DFT results

Crystal  Symmetry  System  Theory  Remark  Substitution energy E_sub [eV]
CuBS2  I-42d, No. 122  Cu-site Se, 1 out of 8  DFT (PBEsol)  doubtful  3.7
NiLaO6At  P312, No. 149  La-site Ba, 1 out of 6  hybrid DFT (HSE06)  doubtful: it includes the strain energy of another functional's geometry  3.3